r2SCAN gives a Sb4Se3Te3(001) slab (#71) (10.8 Å film) (remark: doubtful) a work function of 4.41 eV.

PBEsol predicts that an Al2VO5(001) slab (#63) (14.3 Å film) has a work function of 5.07 eV.

WC predicts that the (001) surface of La2Sb (Pnma) (21.0 Å film) has a work function of 2.20 eV.

PBEsol predicts that a Co5GaAl4(110) slab (#123) (6.0 Å film) has a work function of 4.93 eV.

HSE06 gives a Sc2Pd2Ga(100) slab (#71) (8.5 Å film) a work function of 4.06 eV.

LDA predicts that a FeCo4Ni4(001) slab (#139) (5.2 Å film) has a work function of 4.72 eV.

r2SCAN predicts that a ZrNiSi(001) slab (#139) (12.9 Å film) has a work function of 2.91 eV.

HSE06 gives the (010) surface of Ag3GaAl2 (Pmmn) (4.4 Å film) (remark: doubtful) a work function of 4.31 eV.

LDA predicts that an Y2ZrZn3(10-10) slab (#164) (16.8 Å film) has a work function of 3.33 eV.

PBEsol gives a Pd2Ag2Al(110) slab (#139) (6.1 Å film) a work function of 4.53 eV.

r2SCAN predicts that the (10-10) surface of HfMn2 (P63/mmc) (8.4 Å film) (remark: doubtful) has a work function of 3.85 eV.

PBEsol predicts that a (101) slab of Fe6Co2N (about 8 Å thick (on the ordered crystal's own axes)) has a work function of 4.89 eV.

PBEsol gives the (100) surface of Ni5Ge (Cmmm) (3.5 Å film) a work function of 4.94 eV.

r2SCAN+D3(BJ) predicts that a sheet of TaMo2Se6 (Cm) (2 layers) has a work function of 5.53 eV.

HSE06 gives a gamma-SrRh2As2(100) slab (6.0 Å film) a work function of 4.16 eV.

PBEsol gives a neutral Mn vacancy in a sheet of MnAsSe4 (36-atom cell) a work function of 5.46 eV.